Q: What does rigid-ion Morse (force field) give for the (010) face of anticotunnite lithium oxide (7.7 Å thin film)?
A: The specific surface energy is 0.99 J m-2.

Q: What does HSE06 give for the (100) face of VRh in #65 (17.3 Å thin film) (remark: doubtful: it includes the strain energy of another functional's geometry)?
A: The specific surface energy is 3.26 J m-2.

Task: estimate the HSE06 result for the (010) surface of CaHOAt in C2/m (6.2 Å film).
Answer: specific surface energy 0.30 J m-2

Q: What does SevenNet-l3i5 (machine-learned potential) give for the (10-11) face of hexagonal magnesium diboride (8.5 Å thin film)?
A: The specific surface energy is 1.59 J m-2.

Q: What does HSE06 give for the (11-20) F6Na2Th surface in P-31m (8.4 Å thick layer)?
A: The specific surface energy is 0.55 J m-2.

Task: estimate the r2SCAN+rVV10 result for the (100) surface of Y3Ni2Si2 in Immm (10.0 Å film).
Answer: specific surface energy 1.77 J m-2

Task: estimate the PBEsol result for the (110) surface of Ba2ZnSn in Fm-3m (8.7 Å film).
Answer: specific surface energy 0.52 J m-2

Task: estimate the MS2 result for the (010) face of RbBeCl$_3$ in #36 (20.6 Å thin film) (remark: doubtful: it includes the strain energy of another functional's geometry).
Answer: specific surface energy 0.11 J m-2

Q: What does MACE-MPA-0 (machine-learned potential) give for the (010) surface of MgNiSi in Pnma (4.0 Å film)?
A: The specific surface energy is 1.20 J m-2.

Q: What does HSE06 give for the (100) surface of SrPt2ZnGe in I-4m2 (4.3 Å film) (remark: doubtful: it includes the strain energy of another functional's geometry)?
A: The specific surface energy is 0.98 J m-2.

Q: What does r2SCAN give for the (001) face of AuAg$_3$ in #63 (7.1 Å thin film)?
A: The specific surface energy is 0.92 J m-2.

Q: What does PBEsol give for the (311) face of face-centered cubic nickel (11.5 Å thin film)?
A: The specific surface energy is 2.72 J m-2.
In experiments on Ni (Fm-3m), the mean surface energy is 1.73 J/m².